{"formula": "pristine Rh(111)", "case": "surface Rh atom (bonded to 9 Rh, and to Cl of the adsorbate; level with the adsorbate-free surface's top heavy atom; one of 3 alike) beside adsorbed atomic Cl, areal coverage of 1.01 per square nanometer", "xc": "PBEsol ΔSCF on r2SCAN+rVV10 geometries", "Rh 3d5/2 core-level binding energy relative to EF (calibrated against one experimental peak) [eV]": 306.89, "rhodium 3d5/2 core-electron binding energy shift (ΔCEBE) from the same level in the substrate [eV]": -0.33}